Computed values

| Compound | Space group | System | Method | Remark | Result | measured |
|---|---|---|---|---|---|---|
| Ga2 In1 N4 Sc1 | Pm | +1.5% uniaxial deformation along [100] | HSE06 | - | calculated smallest direct gap 2.483 eV | - |
| Sc3InAlN5 | Cm | on the lattice of Sc3GaAlN5 | PBEsol | - | mean distance to the nearest neighbour 2.119 Å; mean distance from the In site to its 6 nearest neighbours 2.250 Å | - |
| CsAuF2 | R-3m | - | PBE+D3(BJ) | - | volume 20 Å³/atom | - |
| Ag6 Mg1 | I4/mmm | -0.5% uniaxial deformation along [100] | EAM (force field) | - | volume 18 Å³/atom | - |
| C1 N1 Nb1 Ta1 | Cm | -2.4% uniaxial deformation along [010] | PBEsol | - | volume 11 Å³/atom | - |
| HfCo5NiGe6 | Cmm2 | at 5 GPa | r2SCAN | - | longest distance from Hf to its first shell of neighbours 3.153 Å | - |
| Br2 Hf1 N2 Zr1 | - | free-standing 2D crystal | PBE | - | electron effective mass 0.60 m_e | - |
| Al1 Co1 Ni1 Ti1 | Pmmm | - | PBEsol | - | calculated band gap 0.0 eV | - |
| Ge2 N4 Sn1 | R3m | - | PBEsol | doubtful | hole mass (harmonic mean over directions) 1.155 m_e | - |
| Ga3 In3 Lu2 | Pmm2 | - | LAK | doubtful | density of states within about 0.2 eV of the Fermi level 0.350 states/eV per atom | - |
| Br1 Cl1 I4 Rb2 Sn1 | I4mm | - | r²SCAN+D3(BJ) | - | formation energy -1.4 eV/atom | - |
| NaCl-type RbBr | - | biaxially strained by +3% in the (110) plane | LDA | - | hole mass (harmonic mean over directions) 1.204 m_e; energy relative to the unstrained cell 6.073 meV/atom; mean in-plane stress, positive in tension 0.817 GPa | - |
| Ge2 S1 Se1 | P4/mmm | - | SevenNet-l3i5 (machine-learned potential) | - | volume 22 Å³/atom | - |
| N6 Nb3 Ti2 W1 | P3m1 | - | SevenNet-l3i5 (machine-learned potential) | - | volume 10 Å³/atom | - |
| F6 Ge1 K1 Na1 | F-43m | - | PBE | doubtful | lowest optical phonon at the zone centre (negative if imaginary) 16.12 cm⁻¹ | - |
| S2 Se1 Te2 Zn5 | I-4m2 | - | PET-OMAD-S (machine-learned potential) | - | shear modulus (Hill average) 28.00 GPa; Young's modulus (Hill average) 72.86 GPa; elastic constant C11 106.6 GPa; elastic constant C12 29.13 GPa; elastic constant C13 48.76 GPa; elastic constant C33 82.42 GPa | - |
| 1T-PtS2 | P-3m1 | on the lattice of PtSe2 | PBE+D3(BJ) | - | lowest optical phonon at the zone centre (negative if imaginary) 251.0 cm⁻¹ | - |
| YGaO3 | R32 | - | MACE-MPA-0 (machine-learned potential) | - | bulk modulus 158 GPa | - |
| β-Sn3N4 | P63/m | - | LDA | - | bulk modulus 130 GPa | Sn3N4 (γ, spinel, Fd-3m): bulk modulus 149 GPa (equation of state) |
| Pb1 Se2 Te2 Ti1 | - | free-standing 2D crystal, using the TiSnSe2Te2 cell parameters | r2SCAN | - | density of states within about 0.2 eV of the Fermi level 0.406 states/eV per atom | - |
| As1 Au6 O8 P1 | P23 | - | SevenNet-l3i5 (machine-learned potential) | - | volume 16 Å³/atom | - |
| Se2 Sn1 | Pa-3 | - | HSE06 | doubtful: the step to a band edge, which was taken from another method's bands, may not hold here | calculated band gap 0.0 eV | Se2 Sn1 (P-3m1): band gap 1.03 eV (n-type) |
| La1 O8 Ta2 Y1 | P2 | - | SevenNet-l3i5 (machine-learned potential) | - | formation energy -3.2 eV/atom | - |
| Fe1 Pt1 | Pm-3m | using the CoFe cell parameters | RPBE+SOC | - | density of states within about 0.2 eV of the Fermi level 1.288 states/eV per atom; mean Fermi velocity 3.246 10⁵ m/s; largest spin moment on one atom 2.479 μB | unstrained Fe1 Pt1 (chemically ordered): ordered moment 2.8 μB (for Fe, neutron diffraction) |